Calculated properties

At the PBEsol level, Zn3 supported on 4H-SiC(0001) with one H bonded to every surface Si atom (unreacted with the surface) (remark: the same calculation in r2SCAN+rVV10 missed its lab check; the heaped form may be barely stable, or a saddle) shows a total energy difference, heaped or upright configuration minus flat-lying configuration of 0.19 eV.

According to rev-vdW-DF2, 2-atom Pd cluster on the clean buckled-dimer Si(100)-p(2×2) surface (unreacted with the surface) (remark: the same calculation in r2SCAN+rVV10 missed its lab check; an atom lies within the surface) has a total energy difference, heaped or upright configuration minus flat-lying configuration of 0.70 eV.